Calculated properties

Task: estimate the PBEsol on r²SCAN geometries result for Ti on Si's site (2.1 Å into the amorphous SiO2 from the electrode's outer plane; nearest its centre are Ti at 0.0 Å, O at 1.9 Å and O at 1.9 Å) in a stack of amorphous SiO2 between TiN(001) electrodes with 1.7 more O per nm² (remark: atoms' shifts narrowly missed their lab check; one small model of the interface).
Answer: defect-induced Ti 2p BE shift without final-state effects (one atom 2.9 Å from the defect center, lower signed value of the 2 site types there) 0.01 eV, change in Ti 2p binding energy on introducing the defect (initial-state model, single atom, higher in value of 2 kinds of site 2.9 Å from the defect centre) 0.09 eV, Ti 2p ΔBE due to the defect (initial state, single atom, r = 3.1 Å from the defect centre) -0.20 eV, Si 2p ΔBE due to the defect (initial state, single atom, r = 3.2 Å from the defect centre) -0.47 eV, O 1s ΔBE due to the defect (initial state, single atom, r = 3.3 Å from the defect centre) -0.36 eV and Ti 2p ΔBE due to the defect (initial state, single atom, r = 3.3 Å from the defect centre) -0.06 eV